First-principles data

the gas-phase protolysis TiCl4 + N2H4 → Ti(NH2NH)Cl3 + HCl / transition-state theory with Eckart tunneling on ωB97M-V//ωB97X-D3(BJ) (remark: this method missed its lab check on rates) / log10 of the rate constant in cm³ molecule⁻¹ s⁻¹ (100 °C, high-pressure limit): -16.0 / log10 of the rate constant in cm³ molecule⁻¹ s⁻¹ (200 °C, high-pressure limit): -15.6 / log10 of the rate constant in cm³ molecule⁻¹ s⁻¹ (300 °C, high-pressure limit): -15.4 / log10 of the rate constant in cm³ molecule⁻¹ s⁻¹ (400 °C, high-pressure limit): -15.1
an O vacancy near the interface of HfO2/SiO2 on Si(110), 1.6 Å into the amorphous SiO2 from interface 2, the first interface of SiO2 with HfO2, at a site bonded to 2 Si / HISS (remark: one site in one model; shallow levels aren't counted) / stable charge across the gap of Si: 0.00 e
a-SiCN:H (39 at.% H, Si36N22C28H54), reaction Si-H + H2S → Si-SH + H2 of one molecule with one Si-H bond, local environment of one typical 1.5 Å bond: 1 H, 1 N and 2 C around the attacked Si, 1 Si on the leaving H / PBE0-D3(BJ) on r2SCAN+rVV10 geometries (remark: the glass is a bond-switching model) / theoretical gap of the cell at Γ (before the molecule comes): 5.49 eV / theoretical gap of the cell at Γ (with the molecule beside it, before it reacts): 5.61 eV / theoretical gap of the cell at Γ (at the transition state): 4.87 eV / theoretical gap of the cell at Γ (in the product): 5.54 eV
Os2Al3 in I4/mmm, Os_Al, site point group 4mm, Wyckoff multiplicity 4 / PBEsol + dilute-defect thermodynamics with r2SCAN vibrations (remark: not checked against measurements; uses lower magnetic states in which it wasn't relaxed) / log10 of the equilibrium concentration per lattice site at 400 °C (stoichiometric crystal): -14.6 / log10 of the equilibrium concentration per lattice site at 400 °C (0.2 at.% excess Al): -22.9 / log10 of the equilibrium concentration per lattice site at 400 °C (0.2 at.% excess Os): -6.2